Simulation summary

Formula & Symmetry & Case & Theory & Computed lowest direct bandgap [eV] \\
\hline
In$_3$Na$_3$SeS$_5$ & P31m & under 0.5 GPa & GW (G0W0@HSE06) & 3.375 \\